Computed values

Formula, Space group, System, Method, Result
LuB6, No. 221, -, DFT (PBEsol), volume 10 Å³/atom
AlGaMgO4, No. 160, at 9 GPa, r2SCAN meta-GGA, electron effective mass 0.35 m_e